Calculated properties

Calculations on the gas-phase dissociation GaMe2(OtBu) → GaMe2 + OtBu with PBE0-D3(BJ)//ωB97X-D3(BJ) (remark: not checked against measurements) yield a dissociation energy at 0 K of 3.93 eV.
With B2GP-PLYP-D3(BJ)//ωB97X-D3(BJ), we obtain for gas-phase GeH₂(PH₃) fragmentation yielding GeH₂ and PH₃ (remark: not checked against measurements) a dissociation energy at 0 K of 0.89 eV.
With ωB97M-V//ωB97X-D3(BJ), we obtain for the splitting of a free SiF₃ molecule into neutral SiF₂ and F fragments (remark: not checked against measurements) a dissociation energy at 0 K of 4.27 eV.
With B2GP-PLYP-D3(BJ)//ωB97X-D3(BJ), we obtain for the gas-phase dissociation AgCl(PH3) → Ag(PH3) + Cl (remark: not checked against measurements) a dissociation energy at 0 K of 4.29 eV.
With B2GP-PLYP-D3(BJ)//ωB97X-D3(BJ), we obtain for the splitting of a free PtCl(CO) molecule into neutral Pt(CO) and Cl fragments (remark: not checked against measurements) a dissociation energy at 0 K of 2.98 eV.
With r2SCAN-D4//ωB97X-D3(BJ), we obtain for the splitting of a free WO₂H molecule into neutral W(O)H and O fragments (remark: not checked against measurements) a dissociation energy at 0 K of 7.57 eV.
Calculations on the gas-phase dissociation Fe(CO)3(NCMe) → Fe(CO)2(NCMe) + CO (NCMe: acetonitrile) with r2SCAN-D4//ωB97X-D3(BJ) (remark: not checked against measurements; a ground state's spin is unsure) yield a dissociation energy at 0 K of 1.71 eV.
With CCSD(T)//ωB97X-D3(BJ), we obtain for the splitting of a free C₂N₂ molecule into neutral NCC and N fragments (parent molecule: cyanogen) (remark: not checked against measurements) a dissociation energy at 0 K of 8.55 eV.
Calculations on the splitting of a free ZrCl(OH)₃ molecule into neutral Zr(OH)₃ and Cl fragments with r2SCAN-D4//ωB97X-D3(BJ) (remark: not checked against measurements) yield a dissociation energy at 0 K of 5.14 eV.
Calculations on the gas-phase dissociation AlH3(NCMe) → AlH3 + MeCN (NCMe: acetonitrile) with ωB97M-V//ωB97X-D3(BJ) (remark: not checked against measurements) yield a dissociation energy at 0 K of 0.85 eV.
Calculations on the gas-phase dissociation RhCp(CO) → RhCp + CO with ωB97M-V//ωB97X-D3(BJ) (remark: not checked against measurements; unsure, as CCSD(T) disagrees; a ground state's spin is unsure) yield a dissociation energy at 0 K of 1.69 eV.
Calculations on the gas-phase dissociation Mo(MeCp)(CO)(NO) → Mo(MeCp)(NO) + CO with PBE0-D3(BJ)//ωB97X-D3(BJ) (remark: not checked against measurements; the double hybrid and the other functionals disagree; a ground state's spin is unsure) yield a dissociation energy at 0 K of 2.19 eV.
Calculations on the gas-phase dissociation HfCpBr3 → HfBr3 + Cp with r2SCAN-D4//ωB97X-D3(BJ) (remark: not checked against measurements) yield a dissociation energy at 0 K of 4.33 eV.
Calculations on gas-phase Sr(OH)₂ fragmentation yielding Sr(OH) and OH with r2SCAN-D4//ωB97X-D3(BJ) (remark: not checked against measurements) yield a dissociation energy at 0 K of 4.35 eV.
Calculations on the splitting of a free RuH₂(CO)₃ molecule into neutral RuH(CO)₃ and H fragments with PBE0-D3(BJ)//ωB97X-D3(BJ) (remark: not checked against measurements) yield a dissociation energy at 0 K of 2.80 eV.
Calculations on the gas-phase dissociation Al(allyl)Me2 → AlMe2 + allyl with ωB97M-V//ωB97X-D3(BJ) (remark: not checked against measurements) yield a dissociation energy at 0 K of 3.03 eV.
Calculations on the gas-phase dissociation Si(allyl)(OMe)3 → Si(OMe)3 + allyl with r2SCAN-D4//ωB97X-D3(BJ) (remark: not checked against measurements) yield a dissociation energy at 0 K of 3.03 eV.
Calculations on the gas-phase dissociation MePO3H2 → CH2P(O)(OH)2 + H (parent molecule: methylphosphonic acid) with B2GP-PLYP-D3(BJ)//ωB97X-D3(BJ) (remark: not checked against measurements) yield a dissociation energy at 0 K of 4.33 eV.
With r2SCAN-D4//ωB97X-D3(BJ), we obtain for the gas-phase dissociation APTES → CH3CH2OSi(CH2CH2CH2)(OCH2CH3)2 + NH2 (parent molecule: (3-aminopropyl)triethoxysilane) (remark: not checked against measurements) a dissociation energy at 0 K of 3.29 eV.
With r2SCAN-D4//ωB97X-D3(BJ), we obtain for the gas-phase dissociation ZnCl(hfac) → Zn(hfac) + Cl (hfac: hexafluoroacetylacetonato) (remark: not checked against measurements) a dissociation energy at 0 K of 4.41 eV.
With PBE0-D3(BJ)//ωB97X-D3(BJ), we obtain for the splitting of a free GeBr₃I molecule into neutral GeBr₂I and Br fragments (remark: not checked against measurements) a dissociation energy at 0 K of 2.97 eV.
Calculations on the gas-phase dissociation SiMe3(acac) → SiMe3 + acac (acac: acetylacetonato) with r2SCAN-D4//ωB97X-D3(BJ) (remark: not checked against measurements) yield a dissociation energy at 0 K of 3.95 eV.
With CCSD(T)//ωB97X-D3(BJ), we obtain for the gas-phase dissociation TiCp → Ti + Cp (remark: not checked against measurements; a ground state's spin is unsure) a dissociation energy at 0 K of 3.60 eV.
Calculations on the gas-phase dissociation CuF(dmap) → Cu(dmap) + F (dmap: 1-dimethylamino-2-propoxo) with PBE0-D3(BJ)//ωB97X-D3(BJ) (remark: not checked against measurements) yield a dissociation energy at 0 K of 4.56 eV.